Calculated properties

We ran optB88-vdW//rev-vdW-DF2 on CH3CNC* → CH2CNC* + H* on Ru(0001) (remark: the same calculation in rev-vdW-DF2 missed its lab check) and found that its intrinsic activation energy of the surface step, from the adsorbed reactant is 0.45 eV.

We ran RPBE//rev-vdW-DF2 on CH3NCH2_ad → CH2NCH2_ad + H_ad on PtSi (011) (Si-terminated, axes b < a < c) (remark: the barrier may be too low, as DFT didn't follow the whole path) and found that its intrinsic activation energy of the surface step, from the adsorbed reactant is 1.41 eV and its transition-state level on the energy profile, with the gas-phase reactant as zero is 0.09 eV.

When the surface reaction Mo(C6H6)(CO)_ads → Mo(C6H6)_ads + CO_ads on Mo(110) with an O precoverage of 8.0 × 10¹⁴ atoms/cm² (in-plane cell area 1.12 nm²) is calculated with RPBE//rev-vdW-DF2 (remark: the layer rearranges into a higher form than its reference, and a lower one may exist; the barrier may be too high, as the path starts above the reactants' lowest state), the intrinsic activation energy of the surface step, from the adsorbed reactant is 1.08 eV.

When the dissociation of adsorbed O2 into 2 adsorbed O atoms on Rh(111) at an EtCp coverage of 1.9 nm⁻² (in-plane cell area 1.57 nm²) is calculated with rev-vdW-DF2 (remark: this method missed its lab check on clean surfaces' barriers), the intrinsic activation energy of the surface step, from the adsorbed reactant is 0.06 eV and the reverse activation energy relative to the separately adsorbed products is 2.42 eV.

We ran RPBE//rev-vdW-DF2 on Ni(PF3)4_ads → Ni(PF3)3_ads + PF3_ads on the Ni/Si-terminated (111) face of NiSi (areal density of preadsorbed Si = 13.0 nm⁻²) (in-plane cell area 1.54 nm²) (remark: the surface itself rearranges; the search may have missed a lower arrangement of the layer; the reactant is unbound in this method, so this means little) and found that its intrinsic activation energy of the surface step, from the adsorbed reactant is 1.12 eV.

When the reaction MoH2Cp2* → MoH2(cyclo[CCHCHCHCH])(Cp)* + H* on Si-terminated tetragonal MoSi2(112) precovered with 15.7 Si per nm² (in-plane cell area 1.65 nm²) is calculated with optB88-vdW//rev-vdW-DF2 (remark: the same calculation in rev-vdW-DF2 missed its lab check on clean surfaces' barriers; the surface itself rearranges; the layer rearranges into a lower form than its reference; an adsorbed state may be short-lived; the barrier may be far too high, as the path may not begin at the reactant's lowest pose; the search may have missed a lower arrangement of the layer; the layer is metastable), the intrinsic activation energy of the surface step, from the adsorbed reactant is 2.59 eV.

When the reaction AlH(EtCp)* → AlH* + (EtCp)* on Al/Ni-terminated NiAl(110) is calculated with rev-vdW-DF2 (remark: this method missed its lab check), the intrinsic activation energy of the surface step, from the adsorbed reactant is 1.55 eV.

When CH2CC* → CHCC* + H* on Cu(111) is calculated with optB88-vdW//rev-vdW-DF2 (remark: the same calculation in rev-vdW-DF2 missed its lab check), the intrinsic activation energy of the surface step, from the adsorbed reactant is 1.50 eV.

We ran rev-vdW-DF2 on MoNF2* → MoNF* + F* on the Mo/N-terminated β-Mo2N(001) surface (remark: this method missed its lab check) and found that its intrinsic activation energy of the surface step, from the adsorbed reactant is 0.60 eV.

When *SiClI2 → *SiClI + *I on NbSi2(10-12) (Si-terminated) is calculated with r2SCAN+rVV10//rev-vdW-DF2 (remark: the same calculation in rev-vdW-DF2 missed its lab check), the intrinsic activation energy of the surface step, from the adsorbed reactant is 0.07 eV.

When the reaction Si2Cl6* → SiCl2SiCl3* + Cl* on Si-terminated TaSi2(10-12) is calculated with rev-vdW-DF2 (remark: this method missed its lab check), the intrinsic activation energy of the surface step, from the adsorbed reactant is 0.31 eV and the transition-state level on the energy profile, with the gas-phase reactant as zero is -0.21 eV.

When the reaction CFO* → CO* + F* on Ir(211) is calculated with rev-vdW-DF2 (remark: this method missed its lab check; the saddle is mainly another motion than the bond's breaking), the intrinsic activation energy of the surface step, from the adsorbed reactant is 0.54 eV.

When the formation of AlH2* and N(CH3)3* from AlH2(N(CH3)3)* on the RuAl(100) surface terminated by Al atoms is calculated with optB88-vdW//rev-vdW-DF2 (remark: the same calculation in rev-vdW-DF2 missed its lab check; the barrier may be too low, as DFT didn't follow the whole path), the intrinsic activation energy of the surface step, from the adsorbed reactant is 0.67 eV.

When the reaction CH2NH* → CHNH* + H* on Ru/Si-terminated CsCl-type RuSi(110) is calculated with r2SCAN+rVV10//rev-vdW-DF2 (remark: the same calculation in rev-vdW-DF2 missed its lab check), the intrinsic activation energy of the surface step, from the adsorbed reactant is 0.67 eV and the transition-state level on the energy profile, with the gas-phase reactant as zero is -0.72 eV.

We ran r2SCAN+rVV10//rev-vdW-DF2 on CH3NH(ads) → CH3(ads) + NH(ads) on Al3Ti(110) with Al termination (remark: the same calculation in rev-vdW-DF2 missed its lab check) and found that its intrinsic activation energy of the surface step, from the adsorbed reactant is 1.87 eV.

When H transfer from adsorbed CH3NH2 to the Si/Ti-terminated C54-TiSi2(131) surface (unit cell with a < b < c) to give CH3NH* and H* is calculated with r2SCAN+rVV10//rev-vdW-DF2 (remark: the same calculation in rev-vdW-DF2 missed its lab check), the intrinsic activation energy of the surface step, from the adsorbed reactant is 1.08 eV and the transition-state level on the energy profile, with the gas-phase reactant as zero is -0.67 eV.

When the reaction W((CH3)3CN)2(N(CH3)2)2* → W(CH3C(CH2)(CH3)N)((CH3)3CN)(N(CH3)2)2* + H* on W(110) is calculated with RPBE//rev-vdW-DF2, the intrinsic activation energy of the surface step, from the adsorbed reactant is 0.68 eV and the transition-state level on the energy profile, with the gas-phase reactant as zero is 0.06 eV.

When TiHNCl* → TiHN* + Cl* on N/Ti-terminated TiN(100) is calculated with rev-vdW-DF2 (remark: this method missed its lab check), the intrinsic activation energy of the surface step, from the adsorbed reactant is 1.35 eV.

When the reaction Ta(N(CH3)2)5(NH2)* → Ta(N(CH3)2)4(NH2)* + N(CH3)2* on N-terminated ε-TaN(10-11) is calculated with RPBE//rev-vdW-DF2, the intrinsic activation energy of the surface step, from the adsorbed reactant is 0.21 eV.

When the reaction CH2NH2* → CH2* + NH2* on Al/Co-terminated CoAl(110) is calculated with rev-vdW-DF2 (remark: this method missed its lab check), the intrinsic activation energy of the surface step, from the adsorbed reactant is 0.71 eV.

We ran RPBE//rev-vdW-DF2 on CH3CH2C(O)CHCHCHCH* → CH3CH2C(O)CCHCHCH* + H* on Co(0001) and found that its intrinsic activation energy of the surface step, from the adsorbed reactant is 0.67 eV.

When splitting of CCCCC* into CCC* + C2* on the mixed aluminum/iridium-terminated IrAl(110) surface is calculated with rev-vdW-DF2 (remark: this method missed its lab check), the intrinsic activation energy of the surface step, from the adsorbed reactant is 1.23 eV.